## ordered KTa0.5Nb0.5O3 [#225]
GW (G0W0@PBEsol) results
computed min. direct gap: 2.744 eV

## vacancy-ordered double perovskite Rb2SnBr6 [Fm-3m]
PBEsol results
computed min. direct gap: 1.117 eV

## LaYGa2O6 [#123]
PBE0@PBE results
computed min. direct gap: 6.024 eV

## HfZrSe4, sheet, +1.2% uniaxial strain in its plane, at right angles to a shortest lattice vector
PBE results
computed min. direct gap: 0.426 eV

## ordered W0.5Mo0.5SeTe [#156], +0.75% biaxial strain parallel to (0001)
HSE06@PBE results
computed min. direct gap: 0.917 eV

## 4H-GeC [P63mc], +2% biaxial strain in the (0001) plane
HSE06 results
computed min. direct gap: 3.703 eV

## BaCaZr2O6 [I-42m]
PBEsol results
computed min. direct gap: 3.700 eV

## ordered Sn0.5Si0.5C [#156]
GLLB-SC results
computed min. direct gap: 3.213 eV